Computed values

compound, symmetry, functional, net magnetization [Bohr magnetons per atom]
monoclinic W-Co-Pt compound WCoPt6, C2/m, DFT (r2SCAN), 0.30